formula  symmetry  method  plasma frequency [eV]  v$_{F}$,rms [×10⁵ m/s]  λ × ρ$_{0}$ [×10⁻¹⁶ Ω m²]  ω$_{p}$,min [eV]  largest principal plasma frequency [eV]  resistivity × MFP along the best axis [×10⁻¹⁶ Ω m²]
tetragonal TaPt$_{3}$Al$_{2}$  P4/mmm  r²SCAN  5.68  5.78  10.6  5.61  5.80  10.2